r2SCAN gives a Zn atom (bonded to 4 O; 3.67 Å from the defect) at an O vacancy (charge +2; the missing O was bonded to 1 In and 3 Zn; nearest metals In at 2.1 Å, Zn at 2.3 Å, Zn at 2.5 Å, Zn at 2.8 Å and Ga at 3.4 Å) in amorphous 1:1:2 indium-gallium-zinc oxide (remark: such values missed their lab check; a learned potential made the glass) a quadrupole coupling C_Q of ⁶⁷Zn of -27.0 MHz and a field-gradient asymmetry η of 0.39. r²SCAN+rVV10 predicts that an O atom (in a molecule with no bond to the surface; bonded to H and C; accepting 2 H bonds from O, donating an H bond to O) of intact adsorbed iPrOH on α-cristobalite SiO2(101) with 4.9 single silanols per nm² (coverage 0.61 per nm²) has a bond length O-H of 0.98 Å, a bond length O-C of 1.45 Å, a shortest hydrogen-bond length from H to its acceptor (accepted from O) of 1.75 Å, a hydrogen-bond length from H to its acceptor (donated to O) of 1.82 Å and a height above the adsorbate-free surface's top heavy atom of 1.0 Å. transition-state theory on ωB97M-V//r²SCAN+rVV10 gives the reaction N-H* + Hf(OtBu)4 → N-Hf(OtBu)3* + tBuOH (Hf(OtBu)4 = tetrakis(tert-butoxo)hafnium) at a full inhibitor layer of butanal (bound by butanal → C4H8O*; 0.9 per nm²) on amorphous Si3N4 with 4.3 NH2 and 4.3 NH per nm² (1.16 nm² cell, gas at 10 Pa) (remark: not checked against measurements; an unconfirmed saddle; its edge-sharing tetrahedra may be unusually reactive; one patch of a glass that a learned potential made; the slab has a lower form; with estimated vibrations) a log10 of the reverse rate constant in s⁻¹ (250 °C) of 7.2 and a log10 of the reaction probability per collision (250 °C) of -1.3. HSE06 on r²SCAN+rVV10 geometries predicts that wurtzite Al0.67Sc0.33N alloyed with Ga at 8.33% of the cation sites ((0001) film, in-plane biaxial strain +2%, a single quasi-random Al28Sc16Ga4N48 configuration) (remark: this method missed its lab check) has a calculated band gap (counting any defect levels) of 4.0 eV. r²SCAN+rVV10 gives the H adatom defect in free-standing monolayer WS2 (2H phase) (remark: the same atoms are lower as another defect; such values missed their lab check) a transition level above valence band (+1/0) of 1.03 eV, a transition level below conduction band (+1/0) of 0.94 eV and a transition level relative to the vacuum level (+1/0) of -4.92 eV. r²SCAN ΔSCF on r²SCAN+rVV10 geometries gives a Xe atom (no bond to the surface) of reacted XeF2 (split into Xe (with no bond to the surface) and 2 × F (on Ti)) on O-terminated TiN(111) (1 ML of O on the sites of the next N layer, with H on one third of the O atoms) (coverage = 1.08/nm2) (remark: not checked against measurements; an idealized termination; other products may be lower; the hole is probably overscreened in this small cell) a core-level Xe 3d5/2 binding-energy shift (relative to Xe bonded to 2 F in gaseous XeF2, after adding the adsorbate-free surface's work function) of -4.75 eV and a final-state (screening) part of the Xe 3d5/2 shift (relative to Xe bonded to 2 F in gaseous XeF2, after adding the adsorbate-free surface's work function) of -1.09 eV. harmonic transition-state theory on optB88-vdW//rev-vdW-DF2 gives SiHCl2(a) → SiCl2(a) + H(a) on the Ru(0001) facet (remark: the same calculation in rev-vdW-DF2 missed its lab check on barriers) a log10 of the forward rate constant in s⁻¹ (200 °C) of 13.0, a log10 of the forward rate constant in s⁻¹ (300 °C) of 13.1, a log10 of the forward rate constant in s⁻¹ (400 °C) of 13.1 and a log10 of the backward rate constant in s⁻¹ (300 °C, per site at unit coverages) of 11.9. HSE06 gives O-site S (S(O)) in IGZO [P2/m] (Ga and Zn ordered in rows, charge +1, spin 1/2, on the O site with 2 Ga and 2 Zn at a mean 2.03 Å, about Cs symmetry, nucleus: S with 2 Ga at 2.25 Å and 2 Zn at 2.27 to 2.46 Å, part of the defect and with the most spin) (remark: this charge is never the stable one; the isotropic part lacks core polarization) a principal ³³S hyperfine value (smallest in size) of -31.3 MHz, a principal ³³S hyperfine value (middle in size) of -31.8 MHz and a principal ³³S hyperfine value (largest in size) of 157 MHz. HSE06 ΔSCF on r²SCAN+rVV10 geometries gives a C atom (in a molecule with no bond to the surface; bonded to H and 2 C; one of 5 alike) of intact adsorbed aniline on (OH + H)/Si(100)-(2×1) (one pair per dimer, all OH on one side of the row) (coverage = 0.85/nm2) (remark: not checked against measurements) a core-level C 1s binding-energy shift (relative to C bonded to H and 2 C in gaseous aniline, 1.39 and 1.40 Å from its heavy neighbours) of -0.65 eV. PBE0-D3(BJ)//ωB97X-D3(BJ) predicts that the gas-phase dissociative electron attachment e⁻ + GeCl2(NHMe2) → GeCl(NHMe2)⁻ (as loosely held pieces) + Cl (remark: not checked against measurements) has a thermochemical threshold energy at 0 K of 3.58 eV. r2SCAN gives the Al solute–vacancy exchange jump into a neighboring Mo site of molybdenum [Im-3m] (hop length 2.73 Å, hop vector (0.5, 0.5, 0.5) in units of the lattice vectors a, b, c) (remark: not checked against measurements) an energy barrier of 0.77 eV. ωB97M-V/SMD//B3LYP-D4 predicts that aqueous-phase scission of the germanium–silicon bond in Ge(SiH3)2F-SiH3 (a molecular model for SiGe) by the F⁻ ion (explicit solvation by 3 extra waters, 1 molar etchant, direct channel, not via an adduct) (remark: this method missed its lab check) has an electronic energy of the reactant complex relative to the separated reactants of -39.1 kJ/mol, an electronic energy of the transition state relative to the separated reactants (Ge-F forms, Ge-O forms, Ge-Si breaks and H transfer) of 93.4 kJ/mol and an electronic energy of the product complex relative to the separated reactants of -60.7 kJ/mol. B3LYP-D4/C-PCM predicts that the first transition state in the aqueous cleavage of the Si-N bond of Si(CH3)(OH)2-NHSiH3 (a cluster model of SiCN) by HF2⁻ (3 further explicit waters, etchant at 1 mol/L, associative path; at this point: Si-F forms) has a Si-N distance (bond to the leaving group) of 1.895 Å, a magnitude of the imaginary frequency of 150 cm-1, a Si-F distance (forming bond) of 2.425 Å and an angle between the forming bond and the bond to the leaving group of 166 degrees. scalar-relativistic Hartree-Fock gives an isolated pair of neutral Ca and Te atoms (lowest electronic state found, spin-unrestricted) (remark: unlike r2SCAN's) a net number of unpaired spins (0.5 Å apart) of 4. ωB97M-V//ωB97X-D3(BJ) gives the gas-phase dissociation Zr(MeCp)Me(OMe)⁻ → ZrMe(OMe) + MeCp⁻ (remark: not checked against measurements; a ground state's spin is unsure) a dissociation energy at 0 K of 3.25 eV. PBEsol on r²SCAN geometries predicts that Mo_Ru in a-Ru80P20 (avg. over sites) (remark: not checked against measurements; a learned potential made the glass; sites were chosen for an easy hop of the host's atom) has a binding energy to a neighbouring Ru vacancy (positive if they attract) of 0.09 eV and a barrier to hop into a neighbouring Ru vacancy of 0.61 eV. transition-state theory on rev-vdW-DF2//r²SCAN+rVV10 predicts that the reaction HfCl4 → HfCl3* + Cl* at a full inhibitor layer of butyl(dimethylamino)dimethylsilane (bound by SiMe2(nBu)(NMe2) → SiC8H20N* + ½ H2; 1.3 per nm²), less one molecule per cell, on bare copper(111) (lateral cell area 1.48 nm², under 10 Pa of gas) (remark: not checked against measurements; the product can fall back, so it assumes a further step that takes 1 s; with estimated vibrations) has a log10 of the net rate per site in s⁻¹, ignoring competing reactions (150 °C) of -1.2, a log10 of the net rate per site in s⁻¹, ignoring competing reactions (250 °C) of -3.2 and a log10 of the net rate per site in s⁻¹, ignoring competing reactions (350 °C) of -4.6. HSE06 gives interstitial N in a stack of amorphous HfO2 between Pt(111) electrodes (0.9 Å from the electrode's outer plane at interface 1, 9.9×10¹³ per cm²) (remark: one site in one model; run without spin; only its sign was checked against measurements) a shift of the electron barrier (positive if the effective work function rises) of 0.00 eV. ωB97M-V//PBE0-D3(BJ) gives the gas-phase reaction Co(acac)2 + H2 → CoH(acac) + Hacac (acac: acetylacetonato) (remark: not checked against measurements) a reaction enthalpy at 298 K of 178.1 kJ/mol, a Gibbs energy of reaction at 298 K and 1 bar of 151 kJ/mol, a Gibbs energy of reaction at 500 K and 1 bar of 131 kJ/mol and a Gibbs energy of reaction at 700 K and 1 bar of 112 kJ/mol. rev-vdW-DF2//r²SCAN+rVV10 gives the reaction HfI4 → HfI4* (between the inhibitors) at a full inhibitor layer of (dimethylamino)trimethylsilane (bound by SiMe3(NMe2) → SiC5H14N* + ½ H2; 2.0 per nm²) on bare tungsten(110) (lateral cell area: 1.48 nm²) (remark: not checked against measurements; other bonds change too; the inhibitors move aside, over an unknown barrier) a reaction energy (from the separated reactants to the adsorbed products) of -2.44 eV. B2GP-PLYP-D3(BJ)//ωB97X-D3(BJ) gives the gas-phase dissociative ionization e⁻ + NH2F → NHF + H⁺ + 2 e⁻ (remark: not checked against measurements) a thermochemical threshold energy at 0 K of 17.30 eV. HSE06 on r²SCAN geometries gives an In atom (bonded to 6 O; 2.82 Å from the defect) at interstitial H (charge -1; as a hydroxyl; nearest metals Zn at 2.5 Å, In at 2.6 Å, In at 2.7 Å, Zn at 2.8 Å and In at 2.8 Å) in amorphous In-Zn oxide (In:Zn = 1:1) (remark: such values missed their lab check, which had only other elements; a learned potential made the glass; it may ionize in a larger cell; metals trap two of the electrons, and in HSE06 such forms are almost never as stable as charge +1; includes a lasting rearrangement of the glass) a quadrupole coupling C_Q of ¹¹⁵In of -97 MHz. r²SCAN+rVV10 with PBEsol's Born charges and ε∞ predicts that perovskite SrTiO3:Mg,Nb (1 Mg_Ti + 2 Nb_Ti per 8 f.u.) (most stable configuration found, fully relaxed, P1 symmetry, pseudocubic a ≤ b ≤ c, clamped single-domain values at 0 K) (remark: this method missed its lab check; a very soft mode makes the permittivity uncertain along one axis; functionals disagree over twofold along one direction; the cell is polar, so this may be a frozen ferroelectric's response; its symmetry isn't settled; omits the quantum motion that keeps real SrTiO3 non-polar) has a lowest principal static permittivity of 83.2, a middle principal static permittivity of 477 and a highest principal static permittivity of 1840. HSE06 gives Cl on C's site in 3C-SiC [F-43m] (charge +1) (remark: from a small supercell, whose images affect the defect strongly) an on-site force constant of Cl (in any direction) of 9.7 eV/Å².